compound & symmetry & case & functional & result \\
\hline
(11$\bar{2}$0)-oriented ZnHgTe$_2$ surface & R3m, #160 & 9.0 Å thick film & PBEsol+D3(BJ) & calculated minimum direct band gap 1.059 eV \\
(100)-oriented PtNiGe$_2$ surface & Pmn2$_1$, #31 & 5.4 Å thick film & GGA-PBE & density of electronic states g(E) within roughly 0.2 eV on either side of the Fermi level 0.587 states/eV per atom \\